Simulation summary

We ran optB88-vdW//rev-vdW-DF2 on CH₃CHCH on Ru(101̄5) (remark: the same calculation in rev-vdW-DF2 missed its lab check) and found that its E_form using CH₄ gas and H₂ gas as references is 1.82 eV. We ran DFT-LDA on gadolinium-doped Hf₀.₅Zr₀.₅O₂ in the polar Pca2_1 phase, Gd on 6.25% of cation sites with compensating V_O on 1.56% of O sites ((111) film, equibiaxial strain -1%, one SQS realization, cell contents Hf₁₅Zr₁₅Gd₂O₆₃) (remark: not checked against measurements) and found that its mean static k value at fixed strain is 22.5, its clamped out-of-plane dielectric constant of the film (static) is 22.8, its average high-frequency dielectric constant ε_∞ is 5.27, its static dielectric constant along the long a axis at fixed strain is 19.6, its static relative permittivity ε_r along the b axis at constant strain is 23.9 and its ε_c at fixed strain (static, polar axis) is 24.1. When the reaction [C2H5O]* + MoO2Cl2 → Cl* + [C2H5O]MoO2Cl at a full inhibitor layer of ethanol (bound by EtOH + OH* → C2H5O* + H2O; 4.7 per nm²), less one molecule per cell, on amorphous Ta₂O₅ film surface with an areal OH density of 4.7/nm² (A = 1.27 nm², P = 10 Pa) is calculated with transition-state theory on ωB97M-V//r²SCAN+rVV10 (remark: not checked against measurements; in the adsorbed product the ligand only bridges to the surface; one patch of a glass that a learned potential made; the slab has a lower form; with estimated vibrations), the E_A (Arrhenius) for volatile product desorption at 400 °C is 1.06 eV and the log10 k in s⁻¹ for the product desorption step at 400 °C is 12.1. We ran transition-state theory on HSE06-D3(BJ)//r²SCAN+rVV10 on the reaction O-H* + MoCl5 → O-MoCl4* + HCl at a full inhibitor layer of benzotriazole (bound by benzotriazole + OH* → C6H4N3* + H2O; 2.1 per nm²), less one molecule per cell, on amorphous SiO2 with 4.1 OH per nm² (1.45 nm² cell, gas at 10 Pa) (remark: not checked against measurements; one patch of a glass that a learned potential made; the reference layer relaxed to a lower form; the slab has a lower form; with estimated vibrations) and found that its Arrhenius activation energy of the surface reaction starting from the adsorbed state at 400 °C is 0.84 eV, its log10 of the first-order rate constant for reaction of the adsorbed species, in s⁻¹, at 400 °C is 6.9, its common logarithm of the rate coefficient for the reverse process (per second) at 400 °C is 10.4 and its base-10 logarithm of the reactive sticking coefficient, 400 °C is -3.5. When the gas-phase dissociative ionization e⁻ + C5F10O → CF3C(O)C(CF3)2 + F⁺ + 2 e⁻ (parent molecule: perfluoro(3-methyl-2-butanone)) is calculated with PBE0-D3(BJ)//ωB97X-D3(BJ), the thermodynamic threshold energy at 0 K is 21.66 eV. When the +2 charge state of a peroxide created by self-trapping of holes in a-In-Ga-O (In-to-Ga ratio of 2 to 1) (residing within a few Å of an O atom with states at the top of the valence band, original first shell: In at 2.02, 2.07 and 2.14 Å) is calculated with HSE06 (relaxed in HSE06) (remark: a learned potential made the glass; not checked against measurements, and a related check on crystals missed; one site in one model), the effective correlation energy U is -1.00 eV. When the gas-phase ion-pair formation e⁻ + GeH3(SMe) → GeH2(SMe)⁺ + H⁻ + e⁻ is calculated with B2GP-PLYP-D3(BJ)//ωB97X-D3(BJ) (remark: not checked against measurements), the thermodynamic threshold energy at 0 K is 9.80 eV. We ran scalar-relativistic MP2 on a neutral S atom interacting with a neutral Se atom in vacuum (lowest electronic state found, classical scattering, repulsive part of the potential, vs. center-of-mass energy) (remark: not checked against measurements) and found that its cross section for momentum transfer at an energy of 100 eV is 3.66 Å², its cross section for momentum transfer at an energy of 300 eV is 2.13 Å² and its cross section for momentum transfer at an energy of 1000 eV is 1.05 Å².